Mg7WO8(O2)4 (space group P1) by HSE06 => calculated band-gap energy 3.04 eV